At the HSE level, Mo2SSeTe2 in P3m1 shows a calculated widest gap near the Fermi level of 0.511 eV and a calculated gap between filled and empty levels of 0.511 eV.

At the optB88-vdW level, the Ga2AlSb3 (100) surface in No. 44 (4.3 Å thick) shows an ionization energy of 4.91 eV.